Simulation summary

r2SCAN+rVV10 gives Ba3SrS4 in Cmmm, #65 a specific heat cv at 298 K of 0.304 J/g·K.
DFT-r2SCAN predicts that Ba2Cu3VS6 in C2/c has a specific heat cv at 298 K of 0.387 J/g·K.
r2SCAN+rVV10 gives SiF4 in I-43m, #217 a specific heat cv at 298 K of 0.868 J/g·K.
DFT-r2SCAN gives CaAlSiO4(OH) in P2_12_12_1, #19 a specific heat cv at 298 K of 0.765 J/g·K.
DFT-r2SCAN predicts that MgIn2SnO6 in R3 has a specific heat cv at 298 K of 0.410 J/g·K.
DFT-r2SCAN gives Cu2Al2Se3S in C2, #5 a specific heat cv at 298 K of 0.401 J/g·K.
r2SCAN+rVV10 gives Ge(BF4)2 in C2 a specific heat cv at 298 K of 0.780 J/g·K.
DFT-r2SCAN predicts that MgIn2HfO6 in R3 has a specific heat cv at 298 K of 0.369 J/g·K.
DFT-r2SCAN predicts that Li2Cu2TeO6 in C2/m, #12 has a specific heat cv at 298 K of 0.574 J/g·K.
DFT-r2SCAN predicts that Ca2Mn2O2SeS in Cm, #8 has a specific heat cv at 298 K of 0.527 J/g·K.
DFT-r2SCAN gives Ruddlesden–Popper Nd2Ti2O5S2 a specific heat cv at 298 K of 0.426 J/g·K.
DFT-r2SCAN predicts that FeAsTe in P2_1/c, #14 has a specific heat cv at 298 K of 0.265 J/g·K.
r2SCAN+rVV10 gives BaCaMgP2 in Cmc2_1, #36 a specific heat cv at 298 K of 0.436 J/g·K.
DFT-r2SCAN gives Y2HfO5 in Cmcm, #63 a specific heat cv at 298 K of 0.361 J/g·K.
r2SCAN+rVV10 gives PtF4 in P2/c, #13 a specific heat cv at 298 K of 0.364 J/g·K.
r2SCAN+U predicts that LiVP2O7 in P21 has a specific heat cv at 298 K of 0.749 J/g·K.
DFT-r2SCAN predicts that scottyite (BaCu2Si2O7) has a specific heat cv at 298 K of 0.484 J/g·K.
r2SCAN+U gives YMn2O5 in Pbam, #55 a specific heat cv at 298 K of 0.525 J/g·K.
r2SCAN+rVV10 predicts that Ba4ZrAs4 in P4_2/nmc, #137 has a specific heat cv at 298 K of 0.232 J/g·K.
DFT-r2SCAN predicts that Li3AuS2 in Ibam, #72 has a specific heat cv at 298 K of 0.468 J/g·K.
r2SCAN+U gives Cr2TiO4 in I4_1/amd, #141 a specific heat cv at 298 K of 0.616 J/g·K.
DFT-r2SCAN gives Sr2Mn2OSe2F2 in I4/mmm, #139 a specific heat cv at 298 K of 0.417 J/g·K.
r2SCAN+rVV10 predicts that CaHPO4·2H2O in Cc, #9 has a specific heat cv at 298 K of 1.00 J/g·K.
r2SCAN+rVV10 gives Cd2Ge2As3P in C2 a specific heat cv at 298 K of 0.296 J/g·K.